Simulation summary

RPBE predicts that a Cl atom occupying a S lattice site in pyrite-type PdS2 (Pa-3) (sublattice concentration 1/16) (remark: doubtful: it includes the strain energy of another functional's geometry) has a substitution energy of 0.51 eV.
DFT (LDA) gives a vanadium atom occupying a Si lattice site (site 3 of 3) in Sn2Si3CGe4 (Imm2) (sublattice concentration 1/9) (remark: doubtful: it includes the strain energy of another functional's geometry) a substitution energy of 2.28 eV.
DFT-PBEsol gives a Zr atom occupying a Sr lattice site in SrPd5 (P6/mmm) (sublattice concentration 1/6) a substitution energy of 0.24 eV.
PBE+D3(BJ) predicts that a W atom occupying a Mo lattice site in TaMoSe4 (P-6m2) (biaxial ε_∥ = -0.75% on (0001), doping level 1/4) has a substitution energy of 0.35 eV.
DFT (LDA) predicts that a Ba atom occupying a Cs lattice site in CsMn2P2 (I4/mmm) (sublattice concentration 1/5) (remark: doubtful: it includes the strain energy of another functional's geometry) has a substitution energy of -1.14 eV.
r2SCAN+rVV10 gives an Ir atom occupying a Pt lattice site in Ti2Pt2SiGe (P-4m2) (sublattice concentration 1/8) (remark: doubtful: it includes the strain energy of another functional's geometry) a substitution energy of 0.65 eV.
PET-OMat-S (machine-learned potential) predicts that a Cl atom occupying a Te lattice site (site 3 of 3) in ordered MoSe0.5Te1.5 (P3m1) (sublattice concentration 1/12) (remark: doubtful: it includes the strain energy of another functional's geometry) has a substitution energy of 0.08 eV.
DFT-PBEsol gives a Sn atom occupying an In lattice site in Y2InN3 (I4/mmm) (sublattice concentration 1/5) a substitution energy of 0.65 eV.
DFT-r2SCAN gives a N atom occupying an O lattice site (2-fold site) in ZnWO4 (P2/c) (sublattice concentration 1/16) a substitution energy of 4.91 eV.
DFT-PBE predicts that a Hf atom occupying a Nb lattice site in K2TaNbO6 (R3m) (sublattice concentration 1/4) (remark: doubtful) has a substitution energy of -0.18 eV.
MACE-MPA-0 (machine-learned potential) gives Si substituting for Ga in Al2InGa3Sb6 (P31m) (1 in 9) a substitution energy of 0.99 eV.
DFT-r2SCAN gives a S atom occupying a B lattice site (site 1 of 2) in YSc3B8 (P6/mmm) (sublattice concentration 1/16) (remark: doubtful) a substitution energy of 0.41 eV.
vdW-DF-cx predicts that a Sb atom occupying a Ta lattice site (site 1 of 2) in TaSiC2 (P3m1) (sublattice concentration 1/8) (remark: doubtful: it includes the strain energy of another functional's geometry) has a substitution energy of 4.02 eV.
DFT-r2SCAN gives Mo substituting for Hf in HfZrC (Pmn21) (1 in 8) a substitution energy of 0.82 eV.
PW91 gives a Pb atom occupying an Al lattice site (site 1 of 4) in ordered Ga0.125Al0.875N (Cmmm) (sublattice concentration 1/14) (remark: doubtful: it includes the strain energy of another functional's geometry) a substitution energy of 8.99 eV.
DFT-PBEsol predicts that an I atom occupying a Te lattice site in wurtzite MgTe (P63mc) (sublattice concentration 1/18) (remark: doubtful) has a substitution energy of 1.26 eV.
DFT-r2SCAN predicts that an Al atom occupying a C lattice site (site 1 of 2) in CSi3 (P3m1) (sublattice concentration 1/8) has a substitution energy of 1.65 eV.
PBE+D3(BJ) gives Sc substituting for Ta in TaWS2Se2 (P-6m2) (1 in 4) a substitution energy of -0.42 eV.
DFT-r2SCAN gives a Ge atom occupying a Si lattice site in cubic SiP2 (sublattice concentration 1/8) (remark: doubtful: it includes the strain energy of another functional's geometry) a substitution energy of 0.76 eV.
revPBE predicts that a Sn atom occupying an Al lattice site in ordered Ga0.5Al0.5Sb (R3m) (sublattice concentration 1/7) (remark: doubtful: it includes the strain energy of another functional's geometry) has a substitution energy of 0.63 eV.
DFT (LDA) predicts that Mo substituting for Nb (site 2 of 2) in LaYNb2O8 (C2) (1 in 4) has a substitution energy of 3.26 eV.
DFT-r2SCAN gives a vanadium atom occupying a Se lattice site in glaserite-type K3NaSe2O8 (P-3m1) (sublattice concentration 1/6) a substitution energy of -3.90 eV.
DFT-PBEsol gives a Mn atom occupying a W lattice site in TiW2CN2 (P-6m2) (sublattice concentration 1/8) (remark: doubtful) a substitution energy of 1.29 eV.
DFT-PBEsol predicts that Ba substituting for Sr in Sr2NiTeO6 (I4/m) (1 in 6) (remark: not the ground state; doubtful) has a substitution energy of 0.25 eV.
DFT-r2SCAN predicts that a Te atom occupying a P lattice site in LaRu2P2 (I4/mmm) (sublattice concentration 1/10) has a substitution energy of 1.71 eV.
DFT-r2SCAN gives a P atom occupying a C lattice site (next to 6 W) in W2MoC3 (P-6m2) (sublattice concentration 1/12) a substitution energy of 1.02 eV.
DFT-PBEsol gives an As atom occupying a S lattice site (site 5 of 7) in W2Mo2S7Te (P3m1) (sublattice concentration 1/21) (remark: doubtful: it includes the strain energy of another functional's geometry) a substitution energy of 2.14 eV.
WC gives N substituting for O (4-fold site) in M'-YTaO4 (P2/c) (1 in 16) (remark: doubtful: it includes the strain energy of another functional's geometry) a substitution energy of 4.82 eV.
DFT-PBEsol predicts that a Pb atom occupying a Li lattice site (next to 5 Li and 4 N) in Li16Nb2N8O (R-3) (sublattice concentration 1/16) (remark: doubtful: it includes the strain energy of another functional's geometry) has a substitution energy of 3.90 eV.
DFT-r2SCAN gives a P atom occupying a Si lattice site (site 2 of 5) in Pb3Si5 (Pmm2) (sublattice concentration 1/20) a substitution energy of -0.23 eV.
DFT-PBEsol gives Sb substituting for Cd (site 1 of 2) in Cd2TiSnO6 (R3) (1 in 8) a substitution energy of 1.08 eV.
DFT-PBE gives a Hg atom occupying a B lattice site in GaAlBAs3 (C2221) (sublattice concentration 1/4) a substitution energy of 0.83 eV.